Computed values

At the DFT-r2SCAN level, the (1 0 1) surface of Cs2WO4 (cesium tungstate) (Pnma) (terminated by 2 O over Cs) shows a surface energy of 0.21 J/m2.